Calculated properties

H-free amorphous silicon oxycarbide with 9 at.% C (Si$_{42}$C$_{10}$O$_{64}$ model), one Kr atom, at one cell's bottleneck, in a ring of 9 Si and 9 O atoms, centred 2.46 Å from the nearest atom of the undisturbed glass, closest contact Kr to O 2.66 Å by r2SCAN on r2SCAN+rVV10 geometries (remark: not checked against measurements; the glass is a bond-switching model) -> barrier to permeation (highest point of the easiest path through the glass, relative to the free gas) 1.14 eV, barrier to diffusion (highest point of the easiest path through the glass, relative to the lowest site) 1.23 eV
amorphous Si$_{36}$O$_{75}$H$_6$ cell representing SiO$_2$ with one OH per six silicon atoms, one CO2 molecule by rev-vdW-DF2 on r2SCAN+rVV10 geometries (remark: not checked against measurements; the glass is a bond-switching model; in some cells a lower path may be missing) -> barrier to permeation (highest point of the easiest path through the glass, relative to the free gas, median over 5 cells) 0.56 eV, barrier to diffusion (highest point of the easiest path through the glass, relative to the lowest site, median over 5 cells) 0.93 eV
low-density amorphous SiO$_2$, one triplet O2 molecule, at one cell's bottleneck, in a ring of 8 Si and 8 O atoms, centred 2.37 Å from the nearest atom of the undisturbed glass, closest contact O to O 2.59 Å by rev-vdW-DF2 on r2SCAN+rVV10 geometries (remark: not checked against measurements; the glass is a bond-switching model; the search can miss sites where the gas takes an electron or reacts) -> barrier to permeation (highest point of the easiest path through the glass, relative to the free gas) 0.41 eV, barrier to diffusion (highest point of the easiest path through the glass, relative to the lowest site) 0.62 eV
organosilicate glass (SiCOH) with one methyl group to each Si (modelled as Si22C22O33H66), one CH4 molecule, at one cell's bottleneck, centred 1.67 Å from the nearest atom of the undisturbed glass, closest contact H to H 2.10 Å by r2SCAN+rVV10 (remark: not checked against measurements; the glass is a bond-switching model) -> barrier to permeation (highest point of the easiest path through the glass, relative to the free gas) 0.25 eV, barrier to diffusion (highest point of the easiest path through the glass, relative to the lowest site) 0.47 eV, zero-point correction to the barrier to permeation 0.06 eV
OSG (SiCOH) with two methyl groups per three Si atoms (modeled as Si$_{27}$C$_{18}$O$_{45}$H$_{54}$), one Xe atom, at one cell's bottleneck, centred 1.74 Å from the nearest atom of the undisturbed glass, closest contact Xe to H 2.88 Å by r2SCAN+rVV10 (remark: not checked against measurements; the glass is a bond-switching model; the top is approximate, as no saddle converged) -> barrier to permeation (highest point of the easiest path through the glass, relative to the free gas) 0.15 eV, barrier to diffusion (highest point of the easiest path through the glass, relative to the lowest site) 0.44 eV, zero-point correction to the barrier to permeation 0.01 eV
glassy HfO$_2$, one N2 molecule, at one cell's bottleneck, centred 1.35 Å from the nearest atom of the undisturbed glass, closest contact N to O 2.12 Å by r2SCAN+rVV10 (remark: not checked against measurements; a learned potential made the glass; bonds of the glass change; for the intact gas, which may also react with the glass; the gas reacts beyond the saddle; a lower path may be missing) -> barrier to permeation (highest point of the easiest path through the glass, relative to the free gas) 6.20 eV, barrier to diffusion (highest point of the easiest path through the glass, relative to the lowest site) 4.57 eV, zero-point correction to the barrier to permeation 0.08 eV
SiN:H (amorphous, H content 20 at.%, model Si$_{44}$N$_{62}$H$_{26}$), one NO molecule, at one cell's bottleneck, centred 0.99 Å from the nearest atom of the undisturbed glass, closest contact N to Si 1.99 Å by r2SCAN+rVV10 (remark: not checked against measurements; the glass is a bond-switching model; the search can miss sites where the gas takes an electron or reacts; for the intact gas, which may also react with the glass; the gas reacts beyond the saddle; the gas is partly an ion, which semilocal DFT favours; some of the gas's spin passes to the glass) -> barrier to permeation (highest point of the easiest path through the glass, relative to the free gas) 3.84 eV, barrier to diffusion (highest point of the easiest path through the glass, relative to the lowest site) 3.91 eV, zero-point correction to the barrier to permeation 0.07 eV
glassy Al$_2$SiO$_5$, one H2O molecule by PBE0-D3(BJ) on r2SCAN+rVV10 geometries (remark: not checked against measurements; a learned potential made the glass; for the intact gas, which may also react with the glass; in some cells a lower path may be missing, or one of the path's saddles is unconfirmed, so the barrier may be too low) -> barrier to permeation (highest point of the easiest path through the glass, relative to the free gas, median over 5 cells) 0.89 eV, barrier to diffusion (highest point of the easiest path through the glass, relative to the lowest site, median over 5 cells) 2.03 eV
amorphous sp²-bonded BN, one HF molecule, at one cell's bottleneck, centred 1.84 Å from the nearest atom of the undisturbed glass, closest contact H to N 1.88 Å by r2SCAN+rVV10 (remark: not checked against measurements; the glass is a bond-switching model; for the intact gas, which may also react with the glass; the gas reacts beyond the saddle) -> barrier to permeation (highest point of the easiest path through the glass, relative to the free gas) 2.27 eV, barrier to diffusion (highest point of the easiest path through the glass, relative to the lowest site) 2.89 eV, zero-point correction to the barrier to permeation 0.06 eV
borosilicate glass with a 4:15 molar ratio of boron to silicon (model composition Si$_{30}$B$_8$O$_{72}$), one H2 molecule, at one cell's bottleneck, in a ring of 7 Si, 3 B and 10 O atoms, centred 2.49 Å from the nearest atom of the undisturbed glass, closest contact H to O 2.40 Å by PBE0-D3(BJ) on r2SCAN+rVV10 geometries (remark: not checked against measurements; the glass is a bond-switching model; one of the path's saddles is unconfirmed, so the barrier may be too low) -> barrier to permeation (highest point of the easiest path through the glass, relative to the free gas) 0.08 eV, barrier to diffusion (highest point of the easiest path through the glass, relative to the lowest site) 0.22 eV
methylated silica glass (SiCOH) with three Si atoms per methyl group (simulation cell Si$_{30}$C$_{10}$O$_{55}$H$_{30}$), one NH3 molecule, at one cell's bottleneck, centred 2.13 Å from the nearest atom of the undisturbed glass, closest contact H to O 1.85 Å by PBE0-D3(BJ) on r2SCAN+rVV10 geometries (remark: not checked against measurements; the glass is a bond-switching model; what the saddle joins is unconfirmed; a lower path may be missing; the top is approximate, as no saddle converged) -> barrier to permeation (highest point of the easiest path through the glass, relative to the free gas) 0.13 eV, barrier to diffusion (highest point of the easiest path through the glass, relative to the lowest site) 0.57 eV
Si$_{32}$P$_4$O$_{74}$ model of phosphosilicate glass with one phosphorus atom per eight silicon atoms, one CO2 molecule, at one cell's bottleneck, in a ring of 12 Si and 12 O atoms, centred 2.03 Å from the nearest atom of the undisturbed glass, closest contact C to O 2.42 Å by r2SCAN on r2SCAN+rVV10 geometries (remark: not checked against measurements; the glass is a bond-switching model) -> barrier to permeation (highest point of the easiest path through the glass, relative to the free gas) 0.85 eV, barrier to diffusion (highest point of the easiest path through the glass, relative to the lowest site) 1.02 eV